Computed values

formula; symmetry; case; theory; remark; result; expt.
InAlSb2; R-3m, No. 166; -; GGA-PBE; doubtful: it includes the strain energy of another functional's geometry; formation energy 0.03 eV per atom; -
La3ScO6; R3, No. 146; -0.8% biaxial strain in the (0001) plane; GGA-PBEsol; -; strain normal to the (0001) plane 0.658 %; -
TaWSe2Te2; P-6m2, No. 187; -3% uniaxial strain along [1-100]; LDA (VWN); -; density of states within about 0.2 eV of the Fermi level 0.551 states/eV per atom; -
AuCu2Sn; Amm2, No. 38; -; GGA-PBE; -; density of states within about 0.2 eV of the Fermi level 0.290 states/eV per atom; -
scandium tantalate; Cmc2_1, No. 36; +2% biaxial strain in the (001) plane; GGA-PBEsol; -; "energy relative to the unstrained cell 8.849 meV/atom; mean in-plane stress, positive in tension 6.053 GPa"; -
EuFe2PAs; I4mm, No. 107; -; SevenNet-0 (machine-learned potential); without LO-TO splitting; highest zone-center phonon frequency 377 cm⁻¹; -
HfW2VSi4; Pm, No. 6; -; GGA-PBEsol; -; volume 14.4 Å³ per atom; -
NiZnO2; Cm, No. 8; -; revPBE; not the ground state; net magnetic moment 0.00 μB per atom; -
Sn5Ge3; P-43m, No. 215; -; GGA-PBEsol; -; bulk modulus 49 GPa; -
Ca2AuN; Fm-3m, No. 225; at 2.5 GPa; WC; doubtful: the gap is so narrow that the bands may be inverted; hole mass (harmonic mean over directions) 0.232 m_e; -
Pb2ZrSnO6; Pmm2, No. 25; -; PBE+U; -; calculated band gap 1.99 eV; -
SrPbTi2O6; Pmm2; +1.6% biaxial strain in the (100) plane; GGA-PBEsol; -; "lattice constant a 3.853 Å; lattice constant b 7.922 Å; lattice constant c 4.059 Å; density 6.521 g/cm³; mean distance to the nearest neighbour 2.022 Å; shortest distance from Pb to its first shell of neighbours 2.486 Å"; -
V2TaNbO8; Imm2, No. 44; -1.6% uniaxial strain along [010]; GGA-PBE; -; "lattice constant a 6.680 Å; lattice constant b 6.583 Å; lattice constant c 6.045 Å; density 6.293 g/cm³; mean distance to the nearest neighbour 1.972 Å; shortest distance from V to its first shell of neighbours 1.952 Å"; -
cadmium metastannate; C2/m, No. 12; -2% biaxial strain in the (001) plane; LAK; doubtful; hole mass (harmonic mean over directions) 4.510 m_e; -
Ge7C; P3m1, No. 156; -; GFN1-xTB (tight binding); -; volume 21.5 Å³ per atom; -
tin dioxide; P4_2/nmc, No. 137; on the lattice of ZrO2; GW (G₀W₀@PBE); -; calculated band gap 1.86 eV; unstrained SnO2 (rutile, P42/mnm): band gap 3.5 eV